First-principles data

- Co2Ni3Cu in P-3m1: r2SCAN Co 3d PDOS at EF (states/eV/Co atom) 0.94, Ni 3d PDOS at EF (states/eV/Ni atom) 0.75, Cu 3d PDOS at EF (states/eV/Cu atom) 0.26
- V2WPd intermetallic in Cmmm, #65: r2SCAN V 3d PDOS at EF (states/eV/V atom) 1.06, W 5d PDOS at EF (states/eV/W atom) 0.34, Pd 4d PDOS at EF (states/eV/Pd atom) 0.38